Simulation summary

the reaction ZnI2* → ZnI* + I* on Mo(110) by RPBE//rev-vdW-DF2 (remark: a bond is so stretched that an adsorbate may be little more than its pieces) -> activation barrier relative to the adsorbed reactant 0.03 eV
the reaction SiH3N(CH3)2* → SiH2N(CH3)2* + H* on Co/Si-terminated CoSi(100) precovered with 3.4 CO per nm², 1.17 nm² cell by optB88-vdW//rev-vdW-DF2 (remark: the same calculation in rev-vdW-DF2 missed its lab check on clean surfaces' barriers; an adsorbed state may be short-lived; it may split as it lands) -> activation barrier relative to the adsorbed reactant 0.14 eV
H abstraction from CH3CH2I* forming CH3CHI* and H* on Rh(111) functionalized with 1.9 acac per nm², 1.57 nm² cell, acac: acetylacetonate by optB88-vdW//rev-vdW-DF2 (remark: the same calculation in rev-vdW-DF2 missed its lab check on clean surfaces' barriers) -> activation barrier relative to the adsorbed reactant 0.95 eV, Ea of the reverse step, with the products adsorbed apart as the reference 0.82 eV
H loss from SiH3N(C(CH3)(NCH3))(CH3)* to give SiH2N(C(CH3)(NCH3))(CH3)* + H* on the Co/Si-terminated (110) facet of CoSi2 by RPBE//rev-vdW-DF2 (remark: it probably has a faster way to split; the reactant is unbound in this method, so this means little) -> activation barrier relative to the adsorbed reactant 0.22 eV
CH3C(C)C(CH)CH3* → CH3C(C)C(C)CH3* + H* on Al/Ru-terminated RuAl(110) by rev-vdW-DF2 (remark: this method missed its lab check) -> activation barrier relative to the adsorbed reactant 0.17 eV
reaction Ir(acac)3* → Ir(acac)2* + acac* on Ir(211) precovered with 5.5 CH3 per nm², 1.82 nm² cell, acac: acetylacetonate by RPBE//rev-vdW-DF2 (remark: the reactant is unbound in this method, so this means little) -> activation barrier relative to the adsorbed reactant 2.95 eV
the reaction Al(Me-amd)(C2H5)2* → Al(C2H5)2* + Me-amd* on Al-terminated Ni2Al3(10-11), Me-amd: N,N'-dimethylacetamidinate by rev-vdW-DF2 (remark: this method missed its lab check) -> activation barrier relative to the adsorbed reactant 0.89 eV, Ea,app (from the gas-phase reactant) -1.41 eV
reaction Zr(C2H4)Cp2Cl* → ZrCp2Cl* + C2H4* on Al-terminated D023-ZrAl3(110) by optB88-vdW//rev-vdW-DF2 (remark: the same calculation in rev-vdW-DF2 missed its lab check; a lower path, on which other bonds change too, may exist; the barrier may be far too high, as the path may not begin at the reactant's lowest pose) -> activation barrier relative to the adsorbed reactant 0.62 eV
reaction CH3OH* → CH3* + OH* on Ru(10-15) precovered with 2.2 tmm per nm², 1.35 nm² cell, tmm: trimethylenemethane by optB88-vdW//rev-vdW-DF2 (remark: the same calculation in rev-vdW-DF2 missed its lab check on clean surfaces' barriers; the layer rearranges into a lower form than its reference; the layer has a lower arrangement that the search missed; counts from the reactant's rearranged layer; the search may have missed a lower arrangement of the layer) -> activation barrier relative to the adsorbed reactant 1.44 eV
AlH(CH3)2* → AlH(CH3)* + CH3* over NiAl(110) terminated by Al and Ni, acac precoverage 2.4 nm⁻², 1.64 nm² cell, acac: acetylacetonate by RPBE//rev-vdW-DF2 (remark: an adsorbed state may be short-lived) -> activation barrier relative to the adsorbed reactant 0.50 eV
reaction CH* → C* + H* on Al-terminated γ-TiAl(110) precovered with 15.3 Al per nm², lateral cell area: 1.37 nm² by RPBE//rev-vdW-DF2 -> activation barrier relative to the adsorbed reactant 1.56 eV, Ea of the reverse step, with the products adsorbed apart as the reference 1.66 eV, ΔΔE_TS (covered − clean, each vs. gas phase) 0.70 eV
the reaction Si2Cl6* → 2 SiCl3* on Si-terminated TaSi2(10-12) precovered with 6.5 CH3 per nm², 1.53 nm² cell by rev-vdW-DF2 (remark: this method missed its lab check on clean surfaces' barriers; the surface itself rearranges; the barrier may be too low, as DFT didn't follow the whole path) -> activation barrier relative to the adsorbed reactant 2.01 eV, Ea,app (from the gas-phase reactant) 1.53 eV